| Formula | Case | Method | Remark | Result |
|---|---|---|---|---|
| tungsten ditelluride | ultrathin sheet | DFT (r2SCAN) | - | average in-plane Young's modulus Y<sub>2D</sub> 91.29 N/m |
| Mo<sub>2</sub>WS<sub>3</sub>Te<sub>3</sub> | ultrathin sheet | Stillinger-Weber (force field) | - | average in-plane Young's modulus Y<sub>2D</sub> 80.69 N/m |
| tantalum disulfide | ultrathin sheet | optB88-vdW | - | average in-plane Young's modulus Y<sub>2D</sub> 108.9 N/m |
| HAlO<sub>2</sub> | ultrathin sheet | PET-OMat-S (machine-learned potential) | - | average in-plane Young's modulus Y<sub>2D</sub> 175.2 N/m |
| Mo<sub>4</sub>Se<sub>3</sub>STe<sub>4</sub> | ultrathin sheet | DFT (PBEsol) | - | average in-plane Young's modulus Y<sub>2D</sub> 102.7 N/m |
| H<sub>4</sub>MgMnO<sub>4</sub> | ultrathin sheet | DFT (r2SCAN) | not the ground state | average in-plane Young's modulus Y<sub>2D</sub> 57.38 N/m; highest spin magnetic moment among all atomic sites 4.555 μB |
| tungsten diselenide | ultrathin sheet | DFT (PBE) | - | average in-plane Young's modulus Y<sub>2D</sub> 116.0 N/m |
| aluminum nitride | ultrathin sheet | SevenNet-l3i5 (machine-learned potential) | - | average in-plane Young's modulus Y<sub>2D</sub> 113.7 N/m |
| Mg<sub>3</sub>BrCl<sub>5</sub> | ultrathin sheet | DFT (PBEsol) | - | average in-plane Young's modulus Y<sub>2D</sub> 36.92 N/m |
| AlBN<sub>2</sub> | ultrathin sheet | DFT (PBE) | - | average in-plane Young's modulus Y<sub>2D</sub> 148.7 N/m |
| HAlS<sub>2</sub> | ultrathin sheet | DFT (PBEsol) | - | average in-plane Young's modulus Y<sub>2D</sub> 79.21 N/m |
| Ga<sub>6</sub>Se<sub>3</sub>Te<sub>2</sub>S | ultrathin sheet | PET-OMat-S (machine-learned potential) | - | average in-plane Young's modulus Y<sub>2D</sub> 61.19 N/m |
| B<sub>4</sub>PN<sub>3</sub> | ultrathin sheet | PET-MAD-S 1.6 (machine-learned potential) | - | average in-plane Young's modulus Y<sub>2D</sub> 233.8 N/m |
| AlGa<sub>5</sub>Se<sub>6</sub> | ultrathin sheet | DFT (PBE) | - | average in-plane Young's modulus Y<sub>2D</sub> 66.05 N/m |
| InGaSe<sub>2</sub> | ultrathin sheet | DFT (PBEsol) | - | average in-plane Young's modulus Y<sub>2D</sub> 59.01 N/m |
| Ga2TeS | sheet | DFT (PBE) | - | average in-plane Young's modulus Y<sub>2D</sub> 60.74 N/m |
| Ga<sub>2</sub>SSe | ultrathin sheet | DFT (r2SCAN) | - | average in-plane Young's modulus Y<sub>2D</sub> 82.70 N/m |
| TiW<sub>2</sub>Se<sub>3</sub>Te<sub>3</sub> | ultrathin sheet | DFT (PBEsol) | - | average in-plane Young's modulus Y<sub>2D</sub> 70.13 N/m |
| titanium trisulfide | ultrathin sheet | DFT-LDA | - | average in-plane Young's modulus Y<sub>2D</sub> 91.37 N/m |
| SiGe<sub>3</sub>C<sub>4</sub> | ultrathin sheet | GFN1-xTB (tight binding) | - | average in-plane Young's modulus Y<sub>2D</sub> 117.6 N/m |
| BN | sheet | DFT (PBEsol) | - | average in-plane Young's modulus Y<sub>2D</sub> 276.7 N/m |
| lead iodide | ultrathin sheet | DFT (PBEsol) | - | average in-plane Young's modulus Y<sub>2D</sub> 13.50 N/m |
| Si3GeC4 | sheet | DFT (PBE) | - | average in-plane Young's modulus Y<sub>2D</sub> 155.7 N/m |
| BaFI | ultrathin sheet | DFT (PBEsol) | - | average in-plane Young's modulus Y<sub>2D</sub> 38.68 N/m |
| Al<sub>3</sub>BN<sub>4</sub> | ultrathin sheet | DFT (PBEsol) | - | average in-plane Young's modulus Y<sub>2D</sub> 135.4 N/m |
| Al<sub>2</sub>SeS | ultrathin sheet | DFT (r2SCAN) | - | average in-plane Young's modulus Y<sub>2D</sub> 81.87 N/m |
| SnSi<sub>3</sub>S<sub>4</sub>Se<sub>4</sub> | ultrathin sheet | PET-MAD-S 1.6+D3(BJ) (machine-learned potential) | - | average in-plane Young's modulus Y<sub>2D</sub> 79.70 N/m |
| CdPO<sub>3</sub> | ultrathin sheet | PET-OMat-S+D3(BJ) (machine-learned potential) | - | average in-plane Young's modulus Y<sub>2D</sub> 63.38 N/m |
| B<sub>6</sub>P<sub>5</sub>N | ultrathin sheet | DFT (PBE) | - | average in-plane Young's modulus Y<sub>2D</sub> 145.7 N/m |
| MoW<sub>2</sub>S<sub>3</sub>Te<sub>3</sub> | ultrathin sheet | r2SCAN+D3(BJ) | - | average in-plane Young's modulus Y<sub>2D</sub> 116.4 N/m |
| ZnGa<sub>2</sub>P<sub>2</sub>I<sub>2</sub> | ultrathin sheet | DFT (PBE) | - | average in-plane Young's modulus Y<sub>2D</sub> 20.01 N/m |
| Hf<sub>3</sub>Se<sub>5</sub>S | ultrathin sheet | DFT (PBEsol) | - | average in-plane Young's modulus Y<sub>2D</sub> 71.89 N/m |